Calculated properties

Calculations on interstitial Fe in Ta3N5 (Cmcm) with hybrid DFT (HSE06) (remark: a lower state may be missing; a charge may not be stable; a further charge may be stable; this method missed its lab check) yield a most positive stable charge state of 4 e.
Calculations on Mo on Ge's site in Ge4Se3S (P-1) (an ordered alloy, on the 2i site with 1 S + 2 Se neighbours at a mean 2.53 Å) with hybrid DFT (HSE06) yield a most positive stable charge state of 1 e.